Mg5PdIn2 (I4/mmm) by DFT-r2SCAN → quadrupole coupling size (In) 26.8 MHz, highest NQR line (In) 4.46 MHz
RbUV<sub>2</sub>O<sub>8</sub> (rubidium uranium vanadium oxide) (P-3m1, #164) by r2SCAN+U → electron density of states mass 2.9 m_e, effective density of conduction states at 300 K 1.2e+20 per cm³, distance to the next conduction band of its spin 0.00 eV, distance to the conduction bottom of the other spin 0.27 eV, hole density of states mass 26 m_e, effective density of valence states at 300 K 3.4e+21 per cm³
CaCrF<sub>5</sub> (calcium chromium fluoride) (P2<sub>1</sub>2<sub>1</sub>2<sub>1</sub>, #19) by r2SCAN+U → other spins edge below the valence band top 2.08 eV, other spins edge above the conduction band bottom 1.10 eV
C<sub>22</sub>H<sub>20</sub>B<sub>2</sub>F<sub>8</sub>N<sub>4</sub> (P-1, #2) by r2SCAN+rVV10 → computed band gap 2.8 eV
Fe2IrSi (Immm) by DFT-r2SCAN → interband ε2 (3 eV) 15, interband ε2 (5 eV) 8.7
C<sub>16</sub>H<sub>10</sub>Cl<sub>2</sub>N<sub>2</sub>O<sub>4</sub> (P2<sub>1</sub>/c, #14) by r2SCAN+rVV10 → hole mass (at 3° from a) 4.2 m_e, hole mass (along b) 38 m_e, hole mass (at 3° from the normal to the ab plane) 49 m_e
Mn<sub>7</sub>F<sub>18</sub> (manganese fluoride) (P-1, #2) by r2SCAN+U → nearest neighbours (Mn–F) 1.85 Å
MnNiIr6 (P4/mmm) by DFT-r2SCAN → states at the Fermi level 0.87 per eV per atom
Ac(CN<sub>2</sub>)F (Cmcm, #63) by r2SCAN + spin-orbit coupling → valence spin splitting 0.00 meV, valence spin splitting coefficient α 0.00 eV Å, conduction spin splitting 0.00 meV, conduction spin splitting coefficient α 0.00 eV Å
CoSc2TiO6 (R3) by r2SCAN+U shifted to the HSE06 gap → refractive index at 589 nm (across c) 2.23, refractive index at 589 nm (along c) 2.16
KScS<sub>2</sub> (potassium scandium sulfide) (R-3m, #166) by DFT-r2SCAN → mean electron effective mass 0.76 electron masses
RbAgRuCl<sub>6</sub> (rubidium silver ruthenium chloride) (C2, #5) by r2SCAN+rVV10 → electron mass (along b) 2.9 m_e, electron mass (at 11° from [101]) 3.8 m_e, electron mass (at 24° from c) 6.0 m_e
KInAs (C2/m) by r2SCAN+rVV10 → electron density of states mass 0.58 m_e, effective density of conduction states at 300 K 1.1e+19 per cm³, distance to the next conduction band 0.69 eV, hole mass 0.79 m_e, hole density of states mass 1.4 m_e, effective density of valence states at 300 K 4.1e+19 per cm³
La2WO6 (Pbca) by DFT-r2SCAN → energy above hull 12 meV/atom, cohesive energy 6.92 eV/atom, density 7.10 g/cm³, formation energy with spin-orbit coupling -3.257 eV/atom [lab value: La2WO6 (phase not stated): formation enthalpy = -2807 kJ/mol]
ScCo<sub>4</sub>Cu intermetallic (F-43m, #216) by DFT-r2SCAN → volume 13 Å³ per atom
AsOF (Pna2<sub>1</sub>, #33) by r2SCAN+rVV10 → field gradient Vzz (As) -29.4 ×10²¹ V/m², field gradient's asymmetry (As) 0.34, quadrupole coupling size (As) 221 MHz, highest NQR line (As) 113 MHz, field gradient Vzz (O) 11.8 ×10²¹ V/m², field gradient's asymmetry (O) 0.61